Calculated properties

We ran r2SCAN+U on Rb4AgNp3O12 in #229 and found that its magnetic moment is 0.0 μB per atom. We ran r2SCAN meta-GGA on LaAu2ZnAl2 in #164 and found that its nearest neighbours (Au–Al) is 2.55 Å, its nearest neighbours (Zn–Al) is 2.84 Å and its nearest neighbours (La–Au) is 3.30 Å.